B3LYP predicts that the (10-10) surface of NaBaP (space group P-62m) (20.4 Å film) has an ionization potential of 2.71 eV. DFT-PBE predicts that a (11-20)-oriented surface of trigonal WAlN2 (space group #156) (6.0 Å thick layer) has an ionization potential of 3.81 eV. DFT-PBE predicts that a (11-20)-oriented surface of trigonal Al3AsSb2 (space group #156) (8.5 Å thick layer) has an ionization potential of 4.82 eV. DFT-r2SCAN predicts that the (111) surface of antifluorite K2Se (space group Fm-3m) (17.2 Å film) has an ionization potential of 3.48 eV.